We ran r2SCAN+rVV10 on the reaction O-H* + Al(acac)3 → O-Al(acac)2* + Hacac (first ligand exchange) on α-cristobalite SiO2(101) at a hydroxyl coverage of 4.9 nm⁻² (one OH per silanol Si) (in-plane supercell area of 1.63 nm²) and found that its outward dipole of the supercell after the reaction and removal of any gaseous by-product, minus that of the pre-reaction surface is 0.84 e Å.
We ran r2SCAN+rVV10 on the etch step (*Ge)2(*GeH)SiH + HCl(g) → (*Ge)(*GeH)SiHCl + *GeH (HCl breaking the Si-Ge back bond) on (100)-oriented Si0.5Ge0.5 with a 2×1 surface whose dimer atoms each carry one H (at the silicon atom that originally has one 1.49 Å Si-H bond and 2.38, 2.39 and 2.45 Å Si-Ge bonds, losing the 2.38 Å bond, 1.22 nm² per cell) (remark: one random arrangement of the alloy) and found that its dipole change Δμ per cell along the outward surface normal (TS minus starting surface) is -0.28 e Å, its Hirshfeld charge on the reacting Ge atom at the transition state is 0.08 e, its Hirshfeld charge on the reacting Si atom at the transition state is 0.15 e, its Hirshfeld charge on the reacting Cl atom at the transition state is -0.26 e, its Hirshfeld charge on the reacting H atom at the transition state is -0.04 e and its change in the slab's outward dipole per simulation cell from the unreacted surface to the products before desorption is -0.15 e Å.